DFT results

Within PBE0-D3(BJ)/SMD//B3LYP-D4, aqueous Si–N cleavage in a silicon nitride cluster model (ring Si(NH2)2NH(SiH2NH), site Si(NH2)2-NH, etchant H3PO4) (1 M etchant, 3 more waters treated explicitly, associative channel) (remark: this method missed its lab check; ωB97M-V's Si-N barriers are far below those from measured etch rates) is found to have a Δ‡G at 25 °C (greatest increase from the reactants or any preceding local minimum) of 18.6 kJ mol⁻¹ and a log₁₀(k_TST/s⁻¹) per bond (25 °C, [etchant] = 1 M) of 9.5.

Within scalar-relativistic r²SCAN, a free pair of neutral chlorine and vanadium atoms (lowest electronic state found, classical scattering, repulsive part of the potential, V projectile on a stationary Cl target, lab-frame energy) (remark: not checked against measurements) is found to have a stopping cross section due to elastic nuclear collisions at 244 eV of 377 eV Å², a stopping cross section due to elastic nuclear collisions at 731 eV of 669 eV Å², a stopping cross section due to elastic nuclear collisions at 2437 eV of 1080 eV Å² and a stopping cross section due to elastic nuclear collisions at 7311 eV of 1460 eV Å².

Within DFT-r2SCAN, an O atom (bonded to 1 In and 2 Ga; 3.06 Å from the defect) at an O vacancy (charge 0; the missing O was bonded to 3 In and 1 Ga; nearest metals In at 1.8 Å, In at 2.0 Å, In at 2.2 Å, Ga at 2.4 Å and Ga at 3.3 Å) in a-InGaZnO4 (remark: not checked against measurements; a learned potential made the glass; with the core hole its sign may differ) is found to have an initial-state oxygen 1s core-electron binding energy minus its mean value in the film without defects of 0.00 eV and an initial-state O 1s core-level binding energy shift relative to the same atom in the defect-free structure of 0.20 eV.

interstitial H near the interface of SiO2 on Si(110) (1.5 Å into the Si from interface 1, bonded to 2 Si at charge +1, bonded to 1 Si at charge -1, Fermi level at the VBM of Si, against H2 molecules) was studied in HISS (remark: one site in one model; not checked against measurements), where its defect formation energy in charge state +1 equals 0.15 eV and its defect formation energy in charge state 0 equals 1.67 eV.

Within r²SCAN+rVV10, one Ar atom in ordinary-density a-SiO2 constructed with a bond-switching algorithm (single-cell bottleneck in a ring containing 12 silicon and 12 oxygen atoms, center-to-nearest-atom distance 2.53 Å in the pristine glass, closest approach 2.74 Å between Ar and O) (remark: the glass is a bond-switching model) is found to have a jump length across the barrier of 7.0 Å, a greatest start-to-end displacement of an atom of the glass matrix in the activated hop of 0.1 Å, an E_m of that single hop from its higher-energy site (coarser settings) of 0.46 eV and a single-jump E_a from the more stable side (coarser settings) of 0.52 eV.

the gas-phase reaction SeMe(iBu) → SeMe + iBu was studied in a collision-limit estimate on PBE0-D3(BJ) (remark: not checked against measurements), where its log10 k_∞ (s⁻¹), upper bound, 200 °C equals -8.9, its log10 k_∞ (s⁻¹), upper bound, 300 °C equals -4.0 and its log10 k_∞ (s⁻¹), upper bound, 400 °C equals -0.6.

W(110) with adsorbed SiH4 and no other surface species or termination layer (not dissociated, surface concentration 0.88E14 cm-2) was studied in r²SCAN+rVV10 (remark: partly dissociated, with a bond stretched by over 18%; at best metastable, as a reacted form is lower in r2SCAN+rVV10), where its deformation energy of the surface equals 0.18 eV, its adsorbate deformation energy equals 2.65 eV, its ΔE_int of the deformed adsorbate and slab equals -5.97 eV, its non-local dispersion part of the adsorption energy equals -0.30 eV, its ΔZPE_ads equals -0.02 eV and its highest harmonic wavenumber of the adsorbate equals 2231 cm-1.

One HF molecule in Si32C16O48H32 supercell representing OSG (SiCOH) with one CH2 bridge per three oxygen bridges (bottleneck of one cell, ring = 7 Si + 1 C + 6 O, d(bottleneck center–nearest atom) = 2 Å in the unperturbed host, guest–host d_min = 1.45 Å for H···O) was studied in r²SCAN on r²SCAN+rVV10 geometries (remark: not checked against measurements; the glass is a bond-switching model), where its E_TS − E_gas for permeation (TS: highest point of the easiest path through the glass, gas: free-gas reference state) equals 0.33 eV and its activation energy for diffusion, from the most stable site to the top of the easiest path through the glass equals 0.78 eV.

a free pair of neutral hydrogen and argon atoms (lowest-lying state found, central collision (b = 0), energy in the centre-of-mass frame) was studied in scalar-relativistic Hartree-Fock (remark: not checked against measurements), where its minimum internuclear distance at a collision energy of 1 eV equals 1.799 Å, its minimum internuclear distance at a collision energy of 3 eV equals 1.362 Å, its minimum internuclear distance at a collision energy of 10 eV equals 0.904 Å, its minimum internuclear distance at a collision energy of 30 eV equals 0.657 Å, its minimum internuclear distance at a collision energy of 100 eV equals 0.4371 Å and its minimum internuclear distance at a collision energy of 300 eV equals 0.2567 Å.

Within CCSD(T)//ωB97X-D3(BJ), the ionizing electron–Pt(CO)2(PH3) collision in the gas phase that yields the Pt(CO)2 cation, a neutral PH3 fragment and 2 free electrons (remark: not checked against measurements) is found to have a thermochemical threshold E_th(0 K) of 9.89 eV.

Within RPBE on r²SCAN+rVV10 geometries, one Fe atom on free-standing monolayer InSe with one Se vacancy in the upper face (remark: not checked against measurements; leaving the opening costs more) is found to have a through-sheet diffusion barrier from above, starting at the landing site of 0.96 eV, a permeation barrier through the sheet from the lower side, relative to the adsorption site where the atom lands of 0.61 eV and a trans-sheet penetration energy barrier measured from the deepest adsorption or binding site of 2.01 eV.

Within HSE06 ΔSCF on r²SCAN geometries, Cl on S's site next to interstitial H in 2H-MoS2 (space group P63/mmc) (2H polytype, at the measured lattice, charge 0, atom: Cl with 2 Mo at 2.53 Å and 6 S at 2.85 to 3.26 Å, part of the defect) (remark: such values missed their lab check, which had only other elements) is found to have a Cl 2p core-level shift with respect to Cl_S in the +1 charge state of -1.97 eV.

Within DFT-r2SCAN, F segregant at the coincidence interface between Ir(111) and β-Si3N4(0001) (one impurity atom per 1.60 nm², near-coincidence match of 25:3 surface cells, in-plane rotation 30°, misfit accommodated by straining Si3N4 3.2% and 3.2%) (remark: this method missed its lab check; an idealized interface, with no sites tried inside the Si3N4; may not be fully relaxed) is found to have a free-surface minus interface segregation energy per solute atom (Rice-Wang, negative = embrittling), with the solute on the Ir fracture surface of -0.14 eV and a ΔW_sep (solute on the Ir fracture surface) of -0.01 J/m^2.

Within rev-vdW-DF2//r²SCAN+rVV10, the etch step H2O2(g) → H2O (near the surface, with no covalent bond to it) + O (on a further Si and a further H), with the surface's Si-H parted (the first reaction of H2O2 near the Si-H end group's bond of (*Si)3SiH) on Si(111) with a full layer of H, one on each top Si atom (simulation cell with a 1.15 nm² cross-section parallel to the surface) (remark: r2SCAN+rVV10 missed its lab check on barriers; another bond may react more easily) is found to have an E_a from the adsorbed state of 0.72 eV, a transition state energy with respect to the separated reactants of 0.55 eV, an E_b,rev of 4.83 eV and an E_a,overall (largest rise from any state to a later one) of 0.72 eV.

the gas-phase reaction ZnCl(OMe) → ZnHCl + HCHO was studied in r²SCAN-D4//PBE0-D3(BJ) (remark: not checked against measurements), where its ΔH^‡(298 K), single step equals 144.0 kJ mol⁻¹.

orthorhombic La1 Zn4 (space group Cmcm) (at the r2SCAN equilibrium geometry, lattice constants ordered c < a < b) was studied in LAK + Boltzmann transport with a constant mean free path (remark: the same calculation in r2SCAN missed its lab check), where its ordinary low-field Hall coefficient R_H for B ∥ a at 295 K (negative for electrons) equals 1.06 ×10⁻¹⁰ m³/C, its low-field Hall coefficient R_0 for H ∥ b at T = 295 K equals -1.04 ×10⁻¹⁰ m³/C, its low-field ordinary Hall coefficient R_H at 295 K for B ∥ c equals -0.059 ×10⁻¹⁰ m³/C and its ordinary ⟨R_H⟩ (295 K, B → 0, orientation average) equals -0.013 ×10⁻¹⁰ m³/C.

Within DFT-r2SCAN, near-interface oxygen vacancy in a-HfO2/a-In3GaZn2O8 (2.9 Å into the amorphous In3GaZn2O8 from interface 1, total charge +2, reaction: H in the O vacancy + H on a nearby anion → the vacancy + H2) (remark: one path at one site in one model; an end point may not be fully relaxed; more than one step, with one saddle converged; not checked against measurements) is found to have an activation energy of the forward reaction of 0.74 eV and an E_TS − E_FS of 0.51 eV.

A Va_{As} center in zinc blende gallium arsenide (charge +2, spin 1/2, about C3v symmetry, nucleus: Ga with 3 As at 2.40 Å, 4.5 Å from the atom with the most spin) was studied in r²SCAN on HSE06 geometries (remark: this charge is never the stable one; the isotropic part lacks core polarization; in a test radical the isotropic part was over 25% off the all-electron value), where its Fermi contact term for ⁶⁹Ga equals 20.7 MHz and its axial hyperfine coupling constant b of ⁶⁹Ga (with A∥ = a + 2b) equals 14.1 MHz.

Within HSE06 ΔSCF, an added F atom (bonded to 3 Ga at 1.95 to 2.19 Å; 1.1 Å into the β-Ga2O3 from the interface) at an O vacancy with added F (charge +1; 1.1 Å into the β-Ga2O3 from the interface) in a stack of amorphous Al2O3 on β-Ga2O3(-201) (remark: atoms' shifts narrowly missed their lab check; one small model of the interface; the glass has partly ordered) is found to have a core-level F 1s binding energy (from the valence band maximum of β-Ga2O3, calibrated to one measured line) of 683.98 eV.

Within DFT-HSE06, (Mg, Ge)-codoped w-AlN with Mg on 16.7% and Ge on 16.7% of cation sites (unstressed single-domain crystal, disorder represented by a single Al32Mg8Ge8N48 quasirandom cell) (remark: not checked against measurements) is found to have an elastic stiffness coefficient c11 (Voigt notation) of 360 GPa, an elastic stiffness coefficient c12 (Voigt notation) of 129 GPa, an elastic stiffness coefficient c13 (Voigt notation) of 101 GPa, an elastic stiffness coefficient c33 (Voigt notation) of 342 GPa and an elastic stiffness coefficient c44 (Voigt notation) of 107 GPa.

the gas-phase EI fragmentation pathway HfCl2(NH3) + e⁻ → HfCl(NH3) + Cl⁺ + 2e⁻ was studied in r²SCAN-D4//ωB97X-D3(BJ) (remark: not checked against measurements), where its thermochemical threshold E_th(0 K) equals 18.17 eV.

Mg on In's site in bixbyite In2O3 (space group Ia-3) (C2-symmetric In site, charge +1, no free-carrier scattering, 1e20 defects/cm³) was studied in r²SCAN + T-matrix and Boltzmann transport (remark: this method missed its lab check on dopants that give free carriers; the defect's scattering is probably a little low), where its avg. phonon-defect scattering rate (ΔIFC only, f = 0.5 THz) equals 0.048 ns⁻¹, its avg. phonon-defect scattering rate (ΔIFC only, f = 1 THz) equals 0.77 ns⁻¹, its avg. phonon-defect scattering rate (ΔIFC only, f = 1.5 THz) equals 4.4 ns⁻¹, its avg. phonon-defect scattering rate (ΔIFC only, f = 2 THz) equals 18 ns⁻¹, its avg. phonon-defect scattering rate (ΔIFC only, f = 3 THz) equals 65 ns⁻¹ and its avg. phonon-defect scattering rate (ΔIFC only, f = 4 THz) equals 71 ns⁻¹.

A Zn atom (neighbours O at 1.96, 1.98, 2.01 and 2.12 Å; H at 1.76 Å; nearest metal Zn at 2.68 Å; 1.76 Å from the defect) at interstitial H (charge 0; as H on metal; nearest metals Zn at 1.7 Å, Zn at 1.8 Å, Zn at 2.9 Å, Zn at 3.2 Å and Zn at 3.2 Å) in a-InZnO (In:Zn = 1:5) was studied in DFT-r2SCAN (remark: a learned potential made the glass; this form is never the stable one in HSE06), where its site-projected s spin magnetisation (PAW sphere) equals -0.008 electrons, its α minus β p-electron population in the atom's PAW sphere equals -0.001 electrons and its d-projected spin population within the atomic PAW sphere equals 0.068 electrons.

TiI4* on N/Ti-terminated TiN(100) was studied in detailed balance with unit sticking on r²SCAN+rVV10//rev-vdW-DF2 (remark: the same calculation in rev-vdW-DF2 missed its lab check on binding energies; an adsorbed state has a lower form, perhaps behind a barrier), where its log10 of the desorption rate constant in s⁻¹ at 200 °C equals -10.1, its log10 of the desorption rate constant in s⁻¹ at 300 °C equals -5.4 and its log10 of the desorption rate constant in s⁻¹ at 400 °C equals -2.2.